Simulation summary

| compound | space group | system | method | remark | result |
|---|---|---|---|---|---|
| CsBr2 | C2/m | - | PET-OMAD-S (machine-learned potential) | - | B$_{0}$ 10 GPa |
| PtTe$_{5}$ | Cmmm, no. 65 | (100) slab, 6.2 Å thin film | MS-B86bl | doubtful: it includes the strain energy of another functional's geometry | surface energy γ 0.50 J/m2 |